DFT results

When CoTi2O10P2 (space group P2_1/c) is calculated with r²SCAN+U, the ΔHf is -2.72 eV atom⁻¹.

When electron self-trapping in BaSb2Se4 (space group P2_1/c) is calculated with r²SCAN+rVV10 (remark: the carrier may be free), the stabilisation energy of the self-trapped state is 0.09 eV, the trap level below the conduction band edge is 0.52 eV and the distortion energy E_dist is 0.43 eV.